DFT results

With harmonic transition-state theory on RPBE//rev-vdW-DF2, we obtain for bond scission in SiF<sub>4</sub>* giving SiF<sub>3</sub>* + F* on Si-terminated tetragonal MoSi<sub>2</sub>(112) after adsorption of an additional 7.3 Si atoms nm⁻² (1.24 nm² surface supercell) (remark: the search may have missed a lower arrangement of the layer) a log10 of the reaction probability per gas-surface collision at 300 °C of -12.8.
Calculations on the reaction RuO4* → RuO3* + O* on Al-terminated RuAl(100) precovered with 2.8 CH3CH(CH2)CH3 per nm² (1.07 nm² surface supercell) with harmonic transition-state theory on RPBE//rev-vdW-DF2 (remark: the barrier may be too high, as the path starts above the reactants' lowest state; no saddle, and the path may rise further; may be too fast, as any rise to the separated fragments isn't counted) yield a log10 of the probability of reaction per impinging gas molecule at 300 °C, provided the layer does not block it of 0.0.